DFT results

hexagonal GdInO$_{3}$(10$\bar{1}$0) covered by B3 AlSb(100)
functional: r2SCAN+rVV10
work of separation: 1.81 J/m²
shortest distance across: 1.75 Å
interface dipole: 1.88 eV

Hf$_{2}$Si/CdSe(0001) Schottky contact
functional: r2SCAN with HSE06 band edges
remark: this method failed its lab check
electron barrier: -0.57 eV
hole barrier: 1.98 eV